DFT results

## molybdenum silicide MoSi2 (No. 139), Al interstitial
r²SCAN results
remark: not checked against measurements; may not be converged with the cell's size; it pushes an atom of Si off its site
solution energy (against bulk Al): 4.99 eV

## titanium silicide Ti5Si3 (No. 193), Ru substituting for Ti, the lowest of the inequivalent sites
r²SCAN results
remark: not checked against measurements
solution energy (against bulk Ru and bulk Ti): -0.07 eV

## hydrogenated amorphous silicon, with 10% H (modelled as H12Si108), one Ar atom, at one cell's lowest site, centred 2.48 Å from the nearest atom of the undisturbed glass, closest contact Ar to H 2.63 Å
PBE0-D3(BJ) on r2SCAN+rVV10 geometries results
remark: not checked against measurements; a learned potential made the glass
solution energy (from the free gas, negative if bound): -0.14 eV

## Ir (No. 225), S interstitial, most stable site, S next to 6 Ir, S taken from H2S with release of H2
r2SCAN+rVV10 on rescaled r2SCAN geometries results
remark: not checked against measurements; the small cell strains the interstitial, raising its energy
solution energy (without zero-point energy): 5.19 eV
solution energy (with zero-point energy from r2SCAN): 5.14 eV